DFT results

crystal & symmetry & theory & result \\
\hline
Nd3Pd5Sn5 & C2/m & r²SCAN & tin 5p occupation number per atom 2.7; centroid of the occupied Sn 5p PDOS (E_F = 0) -2.89 eV \\
BaNiRh2 & R3m & r²SCAN & largest sphere-integrated spin magnetic moment 0.61 Bohr magnetons \\